Compound, Space group, Case, Functional, Remark, Result
BC2N, P2221, -1.6% biaxial strain in the (010) plane, PBEsol, -, "energy relative to the unstrained cell 9.729 meV/atom; mean in-plane stress, positive in tension -16.69 GPa"
As2Ga3P, Cc, biaxially strained by +1.5% in the (010) plane, PET-OMat-S+D3(BJ) (machine-learned potential), -, "energy relative to the unstrained cell 4.694 meV/atom; mean in-plane stress, positive in tension 2.217 GPa"
N2PV6, P-31m, strained +4.5% in shear between [11-20] and [1-100], MACE-MPA-0 (machine-learned potential), -, energy relative to the unstrained cell 4.204 meV/atom; shear stress 2.545 GPa
B2 MnPd, -, uniaxial strain ∥ [001]: -2%, PET-OMat-S (machine-learned potential), -, "energy relative to the unstrained cell -0.206 meV/atom; uniaxial stress, positive in tension 0.072 GPa"
AlInS3, Cm, uniaxial strain ∥ [010]: -1%, CHGNet 0.3.0+D3(BJ) (machine-learned potential), -, "energy relative to the unstrained cell 0.423 meV/atom; uniaxial stress, positive in tension -0.637 GPa"
AgInTe2, P-421m, "ε_biax = +4.5% in the (100) plane, all other strains zero", MACE-MPA-0 (machine-learned potential), -, "energy relative to the unstrained cell 24.87 meV/atom; mean in-plane stress, positive in tension 2.585 GPa"
CSi3Y5, P63/mcm, uniaxial strain ∥ [1-100]: +1.2%, MACE-MPA-0 (machine-learned potential), -, "energy relative to the unstrained cell 1.033 meV/atom; uniaxial stress, positive in tension 1.245 GPa"
Al5AsP4, Imm2, uniaxial strain ∥ [100]: -2%, GFN1-xTB (tight binding), -, "energy relative to the unstrained cell 2.743 meV/atom; uniaxial stress, positive in tension -2.082 GPa"
BN, -, "sheet, +2.4% biaxial strain in its plane", PBE, -, "energy relative to the unstrained cell 32.32 meV/atom; mean in-plane stress, positive in tension 7.481 N/m"
In2SSe, -, "2D sheet, isotropic in-plane strain of +1.2%", MS2, -, "energy relative to the unstrained cell 1.550 meV/atom; mean in-plane stress, positive in tension 0.887 N/m"
ZnTe, F-43m, +0.8% biaxial strain in the (001) plane, PBEsol, -, "energy relative to the unstrained cell 0.639 meV/atom; mean in-plane stress, positive in tension 0.519 GPa"
Bi2SeTe, P3m1, biaxially strained by +0.75% in the (0001) plane, revPBE+D3(BJ), -, "energy relative to the unstrained cell 0.755 meV/atom; mean in-plane stress, positive in tension 0.530 GPa"
rock-salt NaBr, Fm-3m, +3% uniaxial strain along [001], PBEsol+D3(BJ), -, "energy relative to the unstrained cell 3.369 meV/atom; uniaxial stress, positive in tension 1.392 GPa"
MoW, R3, "ε_biax = -3.6% in the (10-10) plane, all other strains zero", EAM (force field), -, "energy relative to the unstrained cell 87.02 meV/atom; mean in-plane stress, positive in tension -24.48 GPa"
ClCu3S3Te, R3m, biaxially strained by +1% in the (11-20) plane, PBE, -, "energy relative to the unstrained cell 1.226 meV/atom; mean in-plane stress, positive in tension 0.944 GPa"
Ba2O6RuSn, P4/mmm, uniaxial strain ∥ [100]: -2%, PET-OMat-S (machine-learned potential), -, "energy relative to the unstrained cell 3.604 meV/atom; uniaxial stress, positive in tension -4.179 GPa"
4H-carborundum, P63mc, "uniaxially strained by -3% along [0001], zero transverse strain", PBEsol, -, "energy relative to the unstrained cell 16.71 meV/atom; uniaxial stress, positive in tension -17.35 GPa"
In3GaO6, R3, +2.4% biaxial strain in the (0001) plane, PBE, -, "energy relative to the unstrained cell 13.93 meV/atom; mean in-plane stress, positive in tension 7.334 GPa"
Co7Ir3, P3m1, biaxially strained by -0.5% in the (0001) plane, PET-OMat-S (machine-learned potential), -, "energy relative to the unstrained cell 0.887 meV/atom; mean in-plane stress, positive in tension -2.339 GPa"
ZrCu, Pm-3m, -0.75% biaxial strain in the (001) plane, EAM (force field), -, "energy relative to the unstrained cell 0.546 meV/atom; mean in-plane stress, positive in tension -0.626 GPa"
GaO4YZn, R3m, biaxially strained by +1.6% in the (10-10) plane, SevenNet-0 (machine-learned potential), -, "energy relative to the unstrained cell 3.990 meV/atom; mean in-plane stress, positive in tension 3.115 GPa"
Ba4O12SnZr3, P4/mmm, biaxially strained by +2% in the (001) plane, MACE-MPA-0 (machine-learned potential), -, "energy relative to the unstrained cell 10.70 meV/atom; mean in-plane stress, positive in tension 5.375 GPa"
Ge3Si, P3m1, +2.25% shear strain between [0001] and [11-20], PET-OMat-S (machine-learned potential), -, energy relative to the unstrained cell 1.420 meV/atom; shear stress 0.898 GPa
CoFe2, Fmmm, biaxially strained by -2% in the (001) plane, MACE-MPA-0 (machine-learned potential), -, "energy relative to the unstrained cell 12.21 meV/atom; mean in-plane stress, positive in tension -8.620 GPa"
NbO5Ta, Pmn21, "uniaxially strained by +3% along [001], zero transverse strain", PBE, doubtful, energy relative to the unstrained cell 11.15 meV/atom
MgTi11Si8, P4/m, -0.8% biaxial strain in the (001) plane, PET-MAD-S 1.6 (machine-learned potential), -, "energy relative to the unstrained cell 1.629 meV/atom; mean in-plane stress, positive in tension -2.171 GPa"
GeO8Si3, Cmmm, "ε_biax = +1% in the (001) plane, all other strains zero", MACE-MPA-0 (machine-learned potential), -, "energy relative to the unstrained cell 2.689 meV/atom; mean in-plane stress, positive in tension 4.926 GPa"
CoIr2, P-3m1, biaxially strained by +3% in the (0001) plane, PET-OMat-S (machine-learned potential), -, "energy relative to the unstrained cell 43.06 meV/atom; mean in-plane stress, positive in tension 16.20 GPa"
lanthanum lutetium oxide, P3m1, biaxially strained by -1% in the (0001) plane, r²SCAN, -, "energy relative to the unstrained cell 2.924 meV/atom; mean in-plane stress, positive in tension -2.963 GPa"
hexagonal GeSb4Te7, P-3m1, -1.2% biaxial strain in the (0001) plane, rev-vdW-DF2, -, "energy relative to the unstrained cell 2.134 meV/atom; mean in-plane stress, positive in tension -0.893 GPa"
Cd2SSe, Pmn21, biaxially strained by +0.5% in the (001) plane, r²SCAN, -, "energy relative to the unstrained cell 0.181 meV/atom; mean in-plane stress, positive in tension 0.219 GPa"
Ba2O6TiZr, P4/mmm, uniaxial strain ∥ [110]: -2%, PET-OMAD-S (machine-learned potential), -, "energy relative to the unstrained cell 4.723 meV/atom; uniaxial stress, positive in tension -5.740 GPa"